Simulation summary

gas-phase reaction Ta2I10 → 2 TaI5 | r2SCAN-D4//PBE0-D3(BJ) (remark: not checked against measurements) | dissociation enthalpy at 298 K 40.0 kJ/mol
gas-phase reaction [LaCl3]2 → 2 LaCl3 | ωB97M-V//PBE0-D3(BJ) (remark: not checked against measurements) | dissociation enthalpy at 298 K 194.9 kJ/mol | Gibbs energy of reaction at 298 K and 1 bar 140 kJ/mol | Gibbs energy of reaction at 500 K and 1 bar 100 kJ/mol | Gibbs energy of reaction at 700 K and 1 bar 60 kJ/mol
gas-phase reaction [Hf(NEtMe)4]2 → 2 Hf(NEtMe)4 | ωB97M(2)//PBE0-D3(BJ) (remark: not checked against measurements) | dissociation enthalpy at 298 K 66.8 kJ/mol
gas-phase reaction [CdH2]2 → 2 CdH2 | ωB97M(2)//PBE0-D3(BJ) (remark: not checked against measurements; the dimer is a loose pair) | dissociation enthalpy at 298 K 26.6 kJ/mol
gas-phase reaction [AlMe2(NH2)]2 → 2 AlMe2(NH2) | PBE0-D3(BJ) (remark: not checked against measurements) | dissociation enthalpy at 298 K 240.0 kJ/mol | reaction entropy at 298 K and 1 bar 205 J/(mol K)
gas-phase reaction [Ir(CO)4]2 → 2 Ir(CO)4 | ωB97M-V//PBE0-D3(BJ) (remark: not checked against measurements; the dimer is a loose pair) | dissociation enthalpy at 298 K 188.3 kJ/mol | Gibbs energy of reaction at 298 K and 1 bar 130 kJ/mol | Gibbs energy of reaction at 500 K and 1 bar 88 kJ/mol | Gibbs energy of reaction at 700 K and 1 bar 45 kJ/mol
the gas-phase reaction [Ti(OH)4]2 → 2 Ti(OH)4 | ωB97M(2)//PBE0-D3(BJ) (remark: not checked against measurements) | dissociation enthalpy at 298 K 91.1 kJ/mol
the gas-phase reaction [Zr(NH2)4]2 → 2 Zr(NH2)4 | CCSD(T)//PBE0-D3(BJ) (remark: not checked against measurements) | dissociation enthalpy at 298 K 174.7 kJ/mol
gas-phase reaction [Ag(OMe)]2 → 2 Ag(OMe) | ωB97M-V//PBE0-D3(BJ) in PySCF (remark: not checked against measurements) | dissociation enthalpy at 298 K 181.1 kJ/mol
gas-phase reaction [Sn(OH)4]2 → 2 Sn(OH)4 | PBE0-D3(BJ) (remark: not checked against measurements) | dissociation enthalpy at 298 K 117.8 kJ/mol | reaction entropy at 298 K and 1 bar 211 J/(mol K)
gas-phase reaction [B(NHMe)3]2 → 2 B(NHMe)3 | ωB97M(2)//PBE0-D3(BJ) (remark: not checked against measurements; the dimer is a loose pair) | dissociation enthalpy at 298 K 15.1 kJ/mol
the gas-phase reaction [LuMe3]2 → 2 LuMe3 | r2SCAN-D4//PBE0-D3(BJ) (remark: not checked against measurements) | dissociation enthalpy at 298 K 227.4 kJ/mol
gas-phase reaction [BCl2(SH)]2 → 2 BCl2(SH) | CCSD(T)//PBE0-D3(BJ) (remark: not checked against measurements) | dissociation enthalpy at 298 K -2.6 kJ/mol
gas-phase reaction [CuMe]2 → 2 CuMe | ωB97M-V//PBE0-D3(BJ) (remark: not checked against measurements; unsure, as CCSD(T) disagrees) | dissociation enthalpy at 298 K 103.7 kJ/mol | Gibbs energy of reaction at 298 K and 1 bar 68 kJ/mol | Gibbs energy of reaction at 500 K and 1 bar 43 kJ/mol | Gibbs energy of reaction at 700 K and 1 bar 18 kJ/mol
the gas-phase reaction [MgBr2]2 → 2 MgBr2 | ωB97M-V//PBE0-D3(BJ) (remark: not checked against measurements) | dissociation enthalpy at 298 K 155.4 kJ/mol | Gibbs energy of reaction at 298 K and 1 bar 113 kJ/mol | Gibbs energy of reaction at 500 K and 1 bar 83 kJ/mol | Gibbs energy of reaction at 700 K and 1 bar 52 kJ/mol
gas-phase reaction [Be(NH2)2]2 → 2 Be(NH2)2 | ωB97M-V//PBE0-D3(BJ) (remark: not checked against measurements) | dissociation enthalpy at 298 K 198.1 kJ/mol | Gibbs energy of reaction at 298 K and 1 bar 147 kJ/mol | Gibbs energy of reaction at 500 K and 1 bar 112 kJ/mol | Gibbs energy of reaction at 700 K and 1 bar 76 kJ/mol
gas-phase reaction [GaH3]2 → 2 GaH3 | r2SCAN-D4//PBE0-D3(BJ) (remark: not checked against measurements) | dissociation enthalpy at 298 K 118.5 kJ/mol
gas-phase reaction [Mg(NHtBu)2]2 → 2 Mg(NHtBu)2 | ωB97M(2)//PBE0-D3(BJ) (remark: not checked against measurements) | dissociation enthalpy at 298 K 255.1 kJ/mol
the gas-phase reaction [InMe2Et]2 → 2 InMe2Et | ωB97M(2)//PBE0-D3(BJ) | dissociation enthalpy at 298 K 41.2 kJ/mol
gas-phase reaction [GaMe3]2 → 2 GaMe3 | ωB97M-V//PBE0-D3(BJ) | dissociation enthalpy at 298 K 23.0 kJ/mol | Gibbs energy of reaction at 298 K and 1 bar -34 kJ/mol | Gibbs energy of reaction at 500 K and 1 bar -71 kJ/mol | Gibbs energy of reaction at 700 K and 1 bar -105 kJ/mol
gas-phase reaction [MoCl5]2 → 2 MoCl5 | CCSD(T)//PBE0-D3(BJ) (remark: not checked against measurements; a ground state's spin is unsure) | dissociation enthalpy at 298 K 63.7 kJ/mol
the gas-phase reaction [Sr(acac)2]2 → 2 Sr(acac)2, acac: acetylacetonato | r2SCAN-D4//PBE0-D3(BJ) (remark: not checked against measurements) | dissociation enthalpy at 298 K 169.6 kJ/mol
the gas-phase reaction [SbBr3]2 → 2 SbBr3 | ωB97M-V//PBE0-D3(BJ) (remark: not checked against measurements; the dimer is a loose pair) | dissociation enthalpy at 298 K 28.2 kJ/mol | Gibbs energy of reaction at 298 K and 1 bar -19 kJ/mol | Gibbs energy of reaction at 500 K and 1 bar -57 kJ/mol | Gibbs energy of reaction at 700 K and 1 bar -94 kJ/mol
gas-phase reaction [AlCl2(OtBu)]2 → 2 AlCl2(OtBu) | ωB97M-V//PBE0-D3(BJ) (remark: not checked against measurements) | dissociation enthalpy at 298 K 315.8 kJ/mol | Gibbs energy of reaction at 298 K and 1 bar 247 kJ/mol | Gibbs energy of reaction at 500 K and 1 bar 200 kJ/mol | Gibbs energy of reaction at 700 K and 1 bar 154 kJ/mol
gas-phase reaction [Mg(NEtMe)2]2 → 2 Mg(NEtMe)2 | PBE0-D3(BJ) (remark: not checked against measurements) | dissociation enthalpy at 298 K 255.8 kJ/mol | reaction entropy at 298 K and 1 bar 211 J/(mol K)
the gas-phase reaction [GaMe2(OiPr)]2 → 2 GaMe2(OiPr) | ωB97M-V//PBE0-D3(BJ) (remark: not checked against measurements) | dissociation enthalpy at 298 K 195.3 kJ/mol | Gibbs energy of reaction at 298 K and 1 bar 127 kJ/mol | Gibbs energy of reaction at 500 K and 1 bar 81 kJ/mol | Gibbs energy of reaction at 700 K and 1 bar 37 kJ/mol
gas-phase reaction [LuBr3]2 → 2 LuBr3 | CCSD(T)//PBE0-D3(BJ) (remark: not checked against measurements) | dissociation enthalpy at 298 K 219.1 kJ/mol
gas-phase reaction Mn2(CO)10 → 2 Mn(CO)5 | ωB97M(2)//PBE0-D3(BJ) (remark: not checked against measurements; far from the other functionals; the dimer is a loose pair) | dissociation enthalpy at 298 K 229.1 kJ/mol
gas-phase reaction [Pb(NH2)2]2 → 2 Pb(NH2)2 | PBE0-D3(BJ) (remark: not checked against measurements) | dissociation enthalpy at 298 K 150.1 kJ/mol | reaction entropy at 298 K and 1 bar 196 J/(mol K)
gas-phase reaction [BeCl2]2 → 2 BeCl2 | ωB97M-V//PBE0-D3(BJ) (remark: not checked against measurements) | dissociation enthalpy at 298 K 103.2 kJ/mol | Gibbs energy of reaction at 298 K and 1 bar 61 kJ/mol | Gibbs energy of reaction at 500 K and 1 bar 32 kJ/mol | Gibbs energy of reaction at 700 K and 1 bar 2 kJ/mol
gas-phase reaction [ZnMe(OtBu)]2 → 2 ZnMe(OtBu) | ωB97M(2)//PBE0-D3(BJ) (remark: not checked against measurements) | dissociation enthalpy at 298 K 160.9 kJ/mol
the gas-phase reaction Ti2I8 → 2 TiI4 | rev-vdW-DF2//PBE0-D3(BJ) (remark: not checked against measurements) | dissociation enthalpy at 298 K 11.1 kJ/mol